Crystal  Case  Functional  Remark  Result
amorphous InGaZnO4 of low density (4.75 g/cm³)  Ga atom (bonded to 4 O at 1.81 to 1.89 Å) (the lower in coupling of 2 such), defect-free, quenched sample 7  r2SCAN with semicore states  such values missed their lab check; a learned potential made the glass  quadrupole coupling C_Q of ⁷¹Ga -18.4 MHz
amorphous In-Ga-Zn oxide (In:Ga:Zn = 10:1:1)  Ga atom (bonded to 4 O; 2.35 Å from the defect) at interstitial H (charge +1; as a hydroxyl; nearest metals Ga at 2.4 Å, In at 2.6 Å, In at 2.9 Å, In at 3.1 Å and In at 3.3 Å)  LAK on r2SCAN geometries  such values missed their lab check; a learned potential made the glass; includes a lasting rearrangement of the glass  quadrupole coupling C_Q of ⁷¹Ga 18.7 MHz
amorphous ternary oxide containing indium and gallium in a mole ratio of 2 to 1  Ga atom (bonded to 4 O; 3.91 Å from the defect) at interstitial H (charge -1; as a hydroxyl; nearest metals Ga at 2.4 Å, In at 2.5 Å, Ga at 2.6 Å, In at 2.6 Å and In at 2.7 Å)  r2SCAN  such values missed their lab check; a learned potential made the glass; metals trap two of the electrons, and in HSE06 such forms are almost never as stable as charge +1  quadrupole coupling C_Q of ⁷¹Ga 13.9 MHz; field-gradient asymmetry η 0.56
amorphous 3:1:2 indium-gallium-zinc oxide  Ga atom (bonded to 4 O; 2.94 Å from the defect) at an O vacancy (charge 0; the missing O was bonded to 2 In and 1 Ga; nearest metals In at 1.5 Å, In at 1.6 Å, Ga at 2.9 Å, Ga at 3.1 Å and In at 3.4 Å)  LAK on r2SCAN geometries  such values missed their lab check; a learned potential made the glass; it may ionize in a larger cell; includes a lasting rearrangement of the glass  quadrupole coupling C_Q of ⁷¹Ga 16.1 MHz
amorphous 1:2:1 indium-gallium-zinc oxide  Ga atom (bonded to 4 O; 4.00 Å from the defect) at an O vacancy (charge 0; the missing O was bonded to 3 In and 1 Ga; nearest metals In at 1.3 Å, Ga at 2.0 Å, In at 2.4 Å, In at 2.5 Å and Zn at 3.1 Å)  LAK on r2SCAN geometries  such values missed their lab check; a learned potential made the glass  quadrupole coupling C_Q of ⁷¹Ga -25.2 MHz
amorphous 1:3:2 indium-gallium-zinc oxide  Ga atom (bonded to 4 O; 3.69 Å from the defect) at an O vacancy holding two H (charge +2; as one H on metal and a hydroxyl; the missing O was bonded to 2 In, 1 Ga and 1 Zn; nearest metals Ga at 1.7 Å, In at 2.2 Å, Zn at 2.6 Å, In at 2.7 Å and Ga at 3.7 Å)  LAK on r2SCAN geometries  such values missed their lab check; a learned potential made the glass  quadrupole coupling C_Q of ⁷¹Ga -18.5 MHz
amorphous 2:2:1 indium-gallium-zinc oxide  Ga atom (bonded to 5 O; 3.63 Å from the defect) at interstitial H (charge -1; as H on metal; nearest metals Ga at 1.7 Å, Zn at 1.7 Å, In at 3.0 Å, Ga at 3.0 Å and In at 3.2 Å)  r2SCAN  such values missed their lab check; a learned potential made the glass; usually not the lowest form at this charge; includes a lasting rearrangement of the glass  quadrupole coupling C_Q of ⁷¹Ga 16.5 MHz; field-gradient asymmetry η 0.33
amorphous ternary oxide containing gallium and zinc in a mole ratio of 1 to 5  Ga atom (bonded to 4 O; 3.62 Å from the defect) at interstitial H (charge +1; as a hydroxyl; nearest metals Zn at 2.4 Å, Zn at 2.4 Å, Zn at 2.6 Å, Zn at 2.8 Å and Zn at 2.8 Å)  HSE06 on r2SCAN geometries  such values missed their lab check; a learned potential made the glass; includes a lasting rearrangement of the glass  quadrupole coupling C_Q of ⁷¹Ga 19.4 MHz
amorphous ternary oxide containing indium and gallium in a mole ratio of 1 to 1  Ga atom (bonded to 4 O; 2.80 Å from the defect) at interstitial H (charge +1; as a hydroxyl; nearest metals In at 2.7 Å, Ga at 2.7 Å, In at 2.7 Å, Ga at 2.8 Å and In at 2.9 Å)  r2SCAN  such values missed their lab check; a learned potential made the glass; includes a lasting rearrangement of the glass  quadrupole coupling C_Q of ⁷¹Ga 6.7 MHz; field-gradient asymmetry η 0.35
amorphous form of Ga₂O₃  Ga atom (bonded to 4 O; 3.69 Å from the defect) at interstitial H (charge -1; as H on metal; nearest metals Ga at 1.6 Å, Ga at 2.1 Å, Ga at 2.8 Å, Ga at 2.8 Å and Ga at 3.5 Å)  LAK on r2SCAN geometries  such values missed their lab check; a learned potential made the glass; usually not the lowest form at this charge  quadrupole coupling C_Q of ⁷¹Ga 15.0 MHz
amorphous In-Ga-Zn oxide (In:Ga:Zn = 5:1:3)  Ga atom (bonded to 5 O; to 4 O without the defect; 3.51 Å from the defect) at interstitial H (charge -1; as a hydroxyl; nearest metals In at 2.5 Å, In at 2.6 Å, In at 2.6 Å, In at 2.7 Å and Zn at 3.4 Å)  r2SCAN  such values missed their lab check; a learned potential made the glass; it may ionize in a larger cell; metals trap two of the electrons, and in HSE06 such forms are almost never as stable as charge +1; includes a lasting rearrangement of the glass  quadrupole coupling C_Q of ⁷¹Ga -7.9 MHz; field-gradient asymmetry η 0.76
amorphous ternary oxide containing gallium and zinc in a mole ratio of 1 to 1  Ga atom (bonded to 4 O; 2.66 Å from the defect) at an O vacancy (charge 0; the missing O was bonded to 3 Ga; nearest metals Ga at 1.5 Å, Ga at 1.7 Å, Ga at 2.7 Å, Zn at 3.1 Å and Zn at 3.2 Å)  HSE06 on r2SCAN geometries  such values missed their lab check; a learned potential made the glass  quadrupole coupling C_Q of ⁷¹Ga 20.9 MHz
amorphous 1:1:2 indium-gallium-zinc oxide  Ga atom (bonded to 5 O at 1.84 to 2.19 Å), no defects, quench #3  HSE06 on r2SCAN geometries  such values missed their lab check; a learned potential made the glass  quadrupole coupling C_Q of ⁷¹Ga -20.9 MHz
amorphous 4:2:3 indium-gallium-zinc oxide  Ga atom (with a share of the trapped electrons; neighbours O at 1.87, 1.94, 1.97 and 2.32 Å; nearest metal In at 2.78 Å; 1.45 Å from the defect) at an O vacancy (charge 0; the missing O was bonded to 2 In and 1 Ga; nearest metals Ga at 1.4 Å, In at 1.8 Å, In at 2.3 Å, Zn at 2.7 Å and Zn at 3.4 Å)  r2SCAN  such values missed their lab check; a learned potential made the glass; the sign means little, as η is near 1  quadrupole coupling C_Q of ⁷¹Ga -12.5 MHz; field-gradient asymmetry η 0.78
amorphous ternary oxide containing gallium and zinc in a mole ratio of 1 to 2  Ga atom (bonded to 4 O; 2.63 Å from the defect) at interstitial H (charge -1; as H on metal; nearest metals Zn at 1.7 Å, Zn at 1.7 Å, Zn at 2.6 Å, Ga at 2.6 Å and Zn at 3.4 Å)  HSE06 on r2SCAN geometries  such values missed their lab check; a learned potential made the glass; usually not the lowest form at this charge  quadrupole coupling C_Q of ⁷¹Ga -8.7 MHz
amorphous 1:4:1 indium-gallium-zinc oxide  Ga atom (bonded to 5 O; to 4 O without the defect; 3.91 Å from the defect) at an O vacancy (charge 0; the missing O was bonded to 3 Ga; nearest metals Ga at 1.4 Å, Ga at 1.6 Å, Ga at 2.1 Å, Ga at 2.8 Å and Ga at 3.4 Å)  r2SCAN  such values missed their lab check; a learned potential made the glass  quadrupole coupling C_Q of ⁷¹Ga 16.6 MHz; field-gradient asymmetry η 0.55